Calculated properties

RPBE run on BiPb (Fm-3m), (001) slab, 16.0 Å slab finished: work function Φ = 3.90 eV
rev-vdW-DF2 run on CrSiTe3 (R-3), sheet, 1 layer finished: VBM depth below vacuum = 5.13 eV
DFT (LDA) run on NbS4W (Cm), isolated sheet, 1 layer thick finished: work function Φ = 6.17 eV
DFT (PBE) run on cubic GaP, (110) slab, 7.7 Å slab (remark: doubtful: it includes the strain energy of another functional's geometry) finished: surface energy σ = 0.74 J m-2; vs observed: surface energy 1.5 J/m² (single crystal, (110) face, indentation bend fracture)
DFT (r2SCAN) run on MgS6Se2Zn7 (P3m1), antimony atom occupying a sulfur lattice site (site 6 of 6), Sb doping level: 5.56% (remark: doubtful: the moment doesn't fit the electron count, so bands are partly filled on this k-mesh) finished: total spin moment per cell = 0.757 μB, maximum local spin moment = 0.191 μB
r2SCAN+D3(BJ) run on NaAlSi, (100) film, about 8 Å thick, with Sn for the outermost Al finished: work function Φ = 3.75 eV
DFT (r2SCAN) run on PSnSr (P4/nmm), (100) slab, 8.6 Å slab finished: average distance from each atom to its closest neighbor = 2.631 Å, film thickness (nucleus to nucleus) = 6.468 Å, shortest nearest-neighbor distance = 2.387 Å
PBE+D3 run on Bi2Te3 (R-3m), isolated sheet, number of layers: 3 finished: energy of cleavage = 0.36 J m-2
DFT (PBEsol) run on cubic BaO3Sn (Pm-3m), rubidium atom occupying a barium lattice site, 1/7 substitution finished: a = 4.137 Å, ⟨d_NN⟩ (dopant site, 12-fold coordination) = 2.997 Å, per-atom volume change ΔV/V_0 = 0.176 %
PBE+D3(BJ) run on TiSnS2Se2 (Pm), sheet, 2 layers finished: energy of cleavage = 0.38 J m-2
MS2 run on Ga3In2Sc3 (P-6m2) finished: average DOS within approximately ±0.4 eV of the Fermi level = 0.722 states/eV per atom
r2SCAN+D4 run on In2SSe (R3m) finished: directionally averaged hole effective mass (harmonic mean) = 0.292 mₑ
DFT (PBEsol) run on Ga2PSb (Pmn21), (100) surface, 4.1 Å film finished: VBM depth below vacuum = 5.42 eV
DFT (LDA) run on AlGa2P3 (P3m1), (11-20) slab, 3.8 Å slab finished: surface energy σ = 0.84 J m-2
DFT (PBEsol) run on CrO4Sn (Cmmm) finished: average DOS within approximately ±0.4 eV of the Fermi level = 0.318 states/eV per atom, spin polarization near E_F = 99.99 %, maximum local spin moment = 2.044 μB
DFT (PBE) run on Ga5PAs4 (R3m), (11-20) surface, 6.0 Å film finished: electron affinity = 4.70 eV
PBE+D4 run on Cu3Au-type Ag3Au, (111) slab, 9.6 Å slab finished: work function Φ = 4.63 eV
DFT (r2SCAN) run on MgMn (Pm-3m), Zn substituting for Mn, 1 in 16 finished: a = 3.285 Å, ⟨d_NN⟩ (dopant site, 8-fold coordination) = 2.798 Å, per-atom volume change ΔV/V_0 = 0.240 %
DFT (PBEsol) run on CaZnBiF (P4/nmm), (100) surface, 4.2 Å film finished: surface energy σ = 0.40 J m-2
DFT (LDA) run on CrNiO4 (C2/m), isolated sheet, number of layers: 2 finished: work function Φ = 7.52 eV
DFT (PBEsol) run on CdHg3Te6Zn2 (P3m1), neutral vacant tellurium site (site 6 of 6), supercell size: 36 atoms (remark: doubtful) finished: max. displacement of host atoms = 3.407 Å
DFT (LDA) run on Mo2S6W, neutral vacant tungsten site in a sheet, 36 atoms per supercell, pure elements as reference (remark: doubtful: it includes the strain energy of another functional's geometry) finished: formation energy E_f = 7.52 eV
DFT (r2SCAN) run on Ge2Sb2Se5, neutral antimony-on-germanium antisite defect in a sheet, 36 atoms per supercell, pure elements as reference finished: formation energy E_f = 0.58 eV
DFT (PBEsol) run on CNNb2 (P-6m2), (11-20) slab, 8.9 Å slab finished: surface energy σ = 3.00 J m-2